## ScHfAg (Pnma)
PBEsol results
electronic density of states near the Fermi level (within about 0.4 eV): 1.009 states/eV per atom
G$_H$: 35.37 GPa
Young's modulus (Voigt–Reuss–Hill average): 94.48 GPa
VRH Poisson's ratio: 0.336
polycrystalline P-wave velocity: 3.961 km/s
isotropic aggregate V$_S$: 1.971 km/s

## Pt$_5$Se$_9$Te (Cm)
HSE06+D3(BJ) results
calculated band-gap energy: 0.0 eV

## Zr$_3$Ti$_5$N$_8$ (F222), boron dopant on a nitrogen site ($\mathrm{B_{N}}$) (site 2 of 5), site fraction 1/16
PET-OMAD-S (machine-learned potential) results
energy of substitution: 2.7 eV

## YBiSe(100) surface (P4/nmm), film thickness 10.6 Å
rev-vdW-DF2 results
remark: doubtful: it includes the strain energy of another functional's geometry
surface energy γ: 0.6 J/m2

## Co$_2$Al$_5$ (P6$_3$/mmc), iron dopant on a cobalt site ($\mathrm{Fe_{Co}}$) (6-fold site), site fraction 1/8
OFR2 results
remark: doubtful: it includes the strain energy of another functional's geometry
energy of substitution: 0.9 eV

## Ta$_4$FeZn (P4/mcc)
PBEsol results
remark: without LO-TO splitting
ω$_{max}$(Γ): 323 cm^-1

## SrCuInS$_3$ (Cmcm), neutral vacancy on the strontium sublattice ($\mathrm{V_{Sr}}$), 36-atom supercell, elemental reference states
r²SCAN results
remark: doubtful: it includes the strain energy of another functional's geometry
formation energy: 5.6 eV

## Ba5Sr4 (I4/mmm), neutral Sr vacancy, 27-atom cell
HSE06 results
electronic density of states near the Fermi level (within about 0.4 eV): 1.258 states/eV per atom

## ScPdCu(100) surface (Cmcm), film thickness 4.2 Å
PBEsol results
electronic density of states near the Fermi level (within about 0.2 eV): 0.731 states/eV per atom

## ScTi3Co2Ni6 (Cm)
r²SCAN results
remark: doubtful: the cells may be in different spin or electronic states, so their differences needn't come from the stated change
ΔE$_{mix}$ vs. R3m ScTi$_3$Co$_8$ and R3m ScTi$_3$Ni$_8$: 4.147 meV/atom

## Ba$_2$Cu$_4$GeSb$_3$ (C222)
PBEsol results
electronic density of states near the Fermi level (within about 0.4 eV): 0.341 states/eV per atom

## Ti$_3$Mn$_3$Cr$_2$ (R$\bar{3}$m)
MACE-MPA-0 (machine-learned potential) results
formation enthalpy: -0.1 eV atom⁻¹

## Fe$_9$PtNi$_2$ (P4/mmm)
r²SCAN results
electronic density of states near the Fermi level (within about 0.4 eV): 0.667 states/eV per atom
spin polarization P close to the Fermi level: -61.32 %
maximum spin magnetic moment on a single atom: 2.974 Bohr magnetons

## Sn$_2$Si$_6$C$_7$Ge (R3m), neutral vacancy on the carbon sublattice ($\mathrm{V_{C}}$) (site 6 of 7), 48-atom supercell, elemental reference states
PBEsol results
formation energy: 3.3 eV

## Au$_4$Ag$_3$Al (P4/mmm), neutral vacancy on the aluminum sublattice ($\mathrm{V_{Al}}$), 32-atom supercell
r2SCAN+D4 results
electronic density of states near the Fermi level (within about 0.4 eV): 0.264 states/eV per atom

## double perovskite Ba2MoNiO6 (Fm-3m), neutral Li interstitial, 40-atom cell
PBEsol results
remark: not the ground state
total magnetic moment per cell: 7 Bohr magnetons
maximum spin magnetic moment on a single atom: 1.452 Bohr magnetons